The complex formed by O at an interstitial site and O at an interstitial site in beta-silicon nitride (P63/m, No. 176) (net spin moment: 1 μB for charge -1, 0 μB for charge -2) was studied in HISS (remark: this method missed its lab check), where its transition level above valence band (-1/-2) equals 3.05 eV and its transition level below conduction band (-1/-2) equals 3.57 eV. Zn_Ga at the Ga core of the 90° Shockley partial dislocation in gallium antimonide (F-43m, No. 216) (Burgers vector 1/6⟨112⟩, line along ⟨110⟩, glide plane (111), core structure: glide set, with the double-period reconstruction, one defect per 17.3 Å of line) was studied in HSE06 on r²SCAN geometries (remark: not checked against measurements; includes the potential of a charged line, which depends on the cell; an electronic state is unsure), where its transition level above the bulk valence band (+1/-1, at the core) equals 0.34 eV. The etch reaction GaF3(s) + 3 CF3COOH(g) → Ga(CF3COO)3(g) + 3 HF(g) of bulk GaF3 crystal (R-3c) was studied in rev-vdW-DF2//r²SCAN+rVV10 (remark: only r2SCAN+rVV10 has a lab check's verdict), where its overall reaction energy per atom removed equals 1.85 eV. aqueous [AsO2(C2O4)(OH)]²⁻ (tetrahedral, singlet, ligand bound by 1 carboxyl O; ligand, in any protonation state: oxalate) was studied in ωB97M-V/SMD//B3LYP-D4 with 12 explicit outer waters, where its total intrinsic atomic orbital charge on the outer waters equals -0.51 e. Within r²SCAN ΔSCF on r²SCAN+rVV10 geometries, a C atom (bonded to 3 H and C) of intact adsorbed Si(nPr)(OMe)3 on TiO2(001) (anatase, hydroxylated, terminal OH at 4.7 nm⁻²) (0.78 nm⁻² coverage) (remark: its lab check passed, but had no case like this; the real surface's full reconstruction is left out) is found to have a core-level C 1s binding energy (from the vacuum level of the adsorbate-free surface, calibrated to one measured line) of 290.19 eV. Within PBEsol on rescaled r²SCAN geometries, a free-standing 0.98 nm diameter [001] nanowire of Ta2Si (I4/mcm) (24 atoms per repeat, as Ta16Si8, 300 K, current along the wire) (remark: not checked against measurements; partly reconstructed from the ideal cut; functionals differ widely on its moments; another spin state competes) is found to have a ballistic conductance (Fermi level shifted by -0.2 eV) of 2.65 G₀, a ballistic conductance (Fermi level shifted by -0.1 eV) of 1.77 G₀, a ballistic conductance (Fermi level shifted by +0.1 eV) of 2.70 G₀ and a ballistic conductance (Fermi level shifted by +0.2 eV) of 2.54 G₀. the aqueous reaction Si(NHSiH3)F2-NHSiH3 + F⁻ + NH4⁺ (Si–N cleavage, silicon nitride cluster model) (with 3 extra water molecules treated explicitly, 1 mol L⁻¹ preassembled etchant, via an associative pathway) was studied in ωB97M-V/SMD//B3LYP-D4 (remark: this method missed its lab check), where its electronic energy of the third intermediate relative to the separated reactants (adduct) equals -48.1 kJ/mol, its electronic energy of the fourth transition state relative to the separated reactants (Si-N breaks) equals -26.1 kJ/mol and its electronic energy of the product complex relative to the separated reactants equals -107.0 kJ/mol. Within r²SCAN+rVV10, VN(100), initially unterminated, after 1.5 N/nm² were exchanged for 3 Cl each (cell area 0.67 nm²) (remark: its electronic state is in doubt) is found to have a work function of 5.87 eV and a change in work function from the unmodified surface of 2.23 eV. An O atom (bonded to 2 In and 1 Zn; 2.92 Å from the defect) at an O vacancy holding one H (charge +1; as H on metal; the missing O was bonded to 2 In and 2 Zn; nearest metals Zn at 1.9 Å, In at 2.1 Å, In at 2.2 Å, Zn at 2.3 Å and Zn at 3.0 Å) in amorphous In-Zn oxide (In:Zn = 1:1) was studied in LAK on r²SCAN geometries (remark: such values missed their lab check; a learned potential made the glass), where its quadrupole coupling C_Q of ¹⁷O equals 3.78 MHz. Within HSE06, C on O's site next to Si on Hf's site in HfZrO4 (Pc) (polar orthorhombic phase, Hf and Zr in alternate (001) planes, charge -1, spin 1/2, on the O site with 2 Hf and 2 Zr at a mean 2.19 Å, about C1 symmetry, nucleus: Hf with 6 O at 2.04 to 2.36 Å and 1 C at 2.35 Å, 2.35 Å from the atom with the most spin) (remark: this charge is never the stable one) is found to have a net spin on the atom (in its Voronoi cell) of 0.040 electrons, a net s spin on the atom (in its PAW sphere) of 0.002 electrons, a net p spin on the atom (in its PAW sphere) of 0.005 electrons and a net d spin on the atom (in its PAW sphere) of 0.024 electrons. Within RPBE on rescaled rev-vdW-DF2 geometries, the Si/Ti-terminated (131) surface of C54-structured TiSi2 containing one S-on-Si point defect at a depth of 4.6 Å (shortest axis a, longest axis c) (remark: the same calculation in rev-vdW-DF2 missed its lab check on pure metals) is found to have a substitution energy (S taken from gaseous H2S minus H2, Si returned to solid Si) of 0.30 eV. Within r²SCAN ΔSCF on r²SCAN+rVV10 geometries, an O atom (bonded to H and C, and to Hf of the surface; donating an H bond to Cl) of intact adsorbed MeOH on chlorinated monoclinic HfO2(-111), with 2.3 terminal Cl and 6.9 bridging Cl per nm² (coverage 0.76 per nm²) (remark: its lab check passed, but had no case like this) is found to have a core-level O 1s binding energy (from the vacuum level of the adsorbate-free surface, calibrated to one measured line) of 538.93 eV, a core-level O 1s binding-energy shift (relative to the substrate's own line) of 1.88 eV, an initial-state part of the O 1s shift (relative to the substrate's own line) of 0.50 eV and a final-state (screening) part of the O 1s shift (relative to the substrate's own line) of 1.38 eV. wurtzite AlN with Mg on 8.33% of the cation sites and Si on 8.33% of the cation sites ((0001) film at -3% biaxial strain, one quasi-random Al40Mg4Si4N48 cell, uniform polarization reversal through the layered hexagonal structure) was studied in r²SCAN (remark: the same calculation in r2SCAN+rVV10 missed its lab check; real films switch at far lower fields), where its intrinsic coercive field from the path's steepest slope (forward) equals 53.7 MV/cm and its intrinsic coercive field from the path's steepest slope (backward) equals 52.4 MV/cm. Os on Al's site in Ti2AlN (P63/mmc) was studied in optB86b-vdW on r²SCAN geometries (remark: not checked against measurements), where its solution energy (against bulk Os and bulk Al) equals 0.76 eV. the decomposition of surface-bound CH3CH2OH to surface-bound CH3CHOH and H on Mo(110) with 1.7 coadsorbed C6H6 per nm² (A = 1.75 nm²) was studied in RPBE//rev-vdW-DF2 (remark: any barrier to entering the layer is left out), where its energy of the transition state relative to the gas-phase reactant equals 1.11 eV. the Si(OH)3-Ge(GeH3)3 + H2O2 reaction in water (Si–Ge bond oxidation, cluster model of SiGe) (with 3 extra water molecules treated explicitly, 1 mol L⁻¹ etchant, oxidation via a multistep mechanism) was studied in PBE0-D3(BJ)/SMD//B3LYP-D4 (remark: this method missed its lab check; ωB97M-V's barriers for Ge and SiGe are far above those from measured etch rates), where its Gibbs energy barrier at 25 °C (largest rise from the reactants or any minimum reached first) equals 76.2 kJ/mol and its log10 of the Eyring rate per bond in s⁻¹ (25 °C, 1 mol/L of etchant) equals -0.6. Within r²SCAN on HSE06 geometries, the complex formed by N at the O position and Cl at the O position in monoclinic zirconium oxide (charge +1, spin 1/2, on the O site with 3 Zr at a mean 2.09 Å and the O site with 3 Zr at a mean 2.09 Å, about C1 symmetry, nucleus: Zr with 5 O at 2.04 to 2.24 Å, 1 N at 2.16 Å and 1 Cl at 2.63 Å, 2.16 Å from the atom with the most spin) (remark: this charge is never the stable one; the isotropic part lacks core polarization; in a test radical the isotropic part was over 25% off the all-electron value) is found to have an axial ⁹¹Zr hyperfine coupling b (A∥ = a + 2b) of -0.69 MHz. Within ωB97M-V//ωB97X-D3(BJ), gas-phase dissociative electron capture by TiCl3(hmds) giving TiCl3⁻ and a neutral hmds radical (hmds: bis(trimethylsilyl)amido) (remark: not checked against measurements) is found to have a thermochemical threshold energy at 0 K of 1.39 eV. Interstitial Mo in orthorhombic Sb2Se3 (Pnma) (in the growth that favours it most, with chemical potentials relative to the elements of -1.3 eV for Mo) was studied in r²SCAN+rVV10 with HSE06 band edges (remark: a lower state may be missing; an unsure finite-size correction; not checked against measurements), where its formation energy with Fermi level at valence band top (charge +6) equals -0.88 eV. Within r²SCAN on PBEsol geometries, randomly placed Ru atoms on Ir sites in Ir (Fm-3m) (5.8 per 100 lattice sites) is found to have a rough share of the projected density of states at the Fermi level (on Ir) of 93 % and a rough share of the projected density of states at the Fermi level (on Ru) of 7 %. the gas-phase ligand exchange Ni(CH2CHCH2)Cp + In(CH3)3 → Ni(CH3)Cp + In(CH2CHCH2)(CH3)2 was studied in collision-limit rate theory on PBE0-D3(BJ)//ωB97X-D3(BJ) (remark: not checked against measurements; no saddle was found, and the real rate may be far lower; one step's saddle wasn't found in DFT; needs a change of spin, so may be far slower; another path, which needs no crossing of spins, may set the rate), where its log10 of an upper bound on the rate constant in cm³ molecule⁻¹ s⁻¹ (100 °C, triplet path, high-pressure limit) equals -21.6, its log10 of an upper bound on the rate constant in cm³ molecule⁻¹ s⁻¹ (200 °C, triplet path, high-pressure limit) equals -18.6, its log10 of an upper bound on the rate constant in cm³ molecule⁻¹ s⁻¹ (300 °C, triplet path, high-pressure limit) equals -16.6 and its log10 of an upper bound on the rate constant in cm³ molecule⁻¹ s⁻¹ (400 °C, triplet path, high-pressure limit) equals -15.3. interstitial O near the interface of nitrided SiO2 on Si(110) (0.4 Å into the amorphous SiO2 from interface 2, bonded to 2 Si at charge 0, Fermi level at the VBM of Si, against O2 molecules) was studied in r²SCAN (remark: one site in one model; the defect moves or rebonds away from this site; not checked against measurements), where its formation energy (charge 0) equals -3.96 eV. Within r²SCAN+rVV10, bare Ag(100) following fluorine adsorption, 24.1 × 10¹⁴ cm⁻² F added (cell area 1.33 nm²) (remark: a rebuilt layer, which a real surface needn't reach) is found to have a mean Bader charge (added F bonded to 6 Ag, with at least one of those over 0.6 Å above it) of -0.73 e and a mean F-Ag bond length (added F bonded to 6 Ag, with at least one of those over 0.6 Å above it) of 2.430 Å. Within r²SCAN ΔSCF, the complex formed by F at an interstitial site and S on a lattice site in diamond-cubic germanium (at the measured lattice, charge +1, atom: F with 1 Ge at 1.90 Å, part of the defect) (remark: such values missed their lab check, which had only other elements; one k-point can split like atoms by about 0.3 eV) is found to have a core-level F 1s binding-energy shift (relative to interstitial F at charge -1) of 1.90 eV, an initial-state part of the F 1s shift (relative to interstitial F at charge -1) of 1.65 eV and a final-state (screening) part of the F 1s shift (relative to interstitial F at charge -1) of 0.25 eV.